formula & symmetry & system & method & remark & formation energy E$_{f}$ [eV] \\
\hline
triclinic In$_{4}$N$_{2}$PSb & #1 & neutral phosphorus vacancy defect ($\mathrm{Vac_{P}}$), 32-atom cell, from the pure elements & DFT-PBEsol & - & -0.34 \\
rhombohedral AgBiAsI & #160 & neutral arsenic vacancy defect ($\mathrm{Vac_{As}}$), 28-atom cell, from the pure elements & PW91 & doubtful: it includes the strain energy of another functional's geometry & 0.78 \\
trigonal MgZn$_{3}$S$_{3}$Te & #156 & neutral tellurium vacancy defect ($\mathrm{Vac_{Te}}$), 32-atom cell, from the pure elements & DFT-PBEsol & - & 2.28 \\
rhombohedral copper gallium disulfide & #166 & neutral gallium vacancy defect ($\mathrm{Vac_{Ga}}$), 28-atom cell, from the pure elements & DFT (LDA) & doubtful: it includes the strain energy of another functional's geometry & 1.58 \\
orthorhombic WMoSe$_{4}$ & #51 & neutral selenium vacancy defect ($\mathrm{Vac_{Se}}$) (next to 1 Mo and 2 W), 24-atom cell, from the pure elements & DFT (LDA) & doubtful: it includes the strain energy of another functional's geometry & 3.66 \\
rhombohedral AgGaSn$_{2}$O$_{6}$ & #146 & neutral gallium on the silver site ($\mathrm{Ga_{Ag}}$), 40-atom cell, from the pure elements & DFT (r2SCAN) & doubtful: it includes the strain energy of another functional's geometry & -0.76 \\
orthorhombic Ag$_{2}$PdO$_{2}$ & #71 & neutral palladium vacancy defect ($\mathrm{Vac_{Pd}}$), 35-atom cell, from the pure elements & WC & doubtful: it includes the strain energy of another functional's geometry & 1.66 \\
cubic aluminium fluoride & #221 & neutral native fluorine interstitial ($\mathrm{F_{i}}$), 32-atom cell, F-rich & SevenNet-0+D3(BJ) (machine-learned potential) & - & 0.46 \\
rock-salt tin monoselenide & #225 & neutral selenium on the tin site ($\mathrm{Se_{Sn}}$), 32-atom cell, Se-rich & optB86b-vdW & doubtful: it includes the strain energy of another functional's geometry & 0.77 \\
tetragonal Hf$_{2}$Ga & #140 & neutral gallium on the hafnium site ($\mathrm{Ga_{Hf}}$), 24-atom cell, Hf-rich & PET-OMAD-S (machine-learned potential) & - & 2.12 \\
As2O5 & Fdd2 & neutral O vacancy (site 1 of 3), 28-atom cell, O-rich & DFT-PBEsol & - & 0.20 \\
cubic Si$_{4}$GeC$_{3}$ & #215 & neutral native carbon interstitial ($\mathrm{C_{i}}$), 32-atom cell, from the pure elements & DFT-PBE & - & 1.95 \\